| crystal | symmetry | experimental value | functional | result |
|---|---|---|---|---|
| BaTiN2 (barium titanium nitride) | P4/nmm, #129 | - | HSE06 | calculated minimum vertical gap between the valence and conduction bands 2.02 eV; density 5.60 g/cm3; formation energy with respect to competing phases -141 meV atom⁻¹ |
| MnRh2Si2 (manganese rhodium silicide) | Pnma, #62 | - | r2SCAN | net magnetization 0.00 μB per atom |
| Cs2MnF5 (cesium manganese fluoride) | P4/mmm, #123 | - | r²SCAN+U | calculated minimum vertical gap between the valence and conduction bands 2.39 eV |
| NaH2PO4 | Fdd2, #43 | NaH2PO4 (P21/c): density = 2.36 g/cm³ | HSE06 | calculated minimum vertical gap between the valence and conduction bands 7.39 eV; density 2.42 g/cm3; formation energy with respect to competing phases 13 meV atom⁻¹ |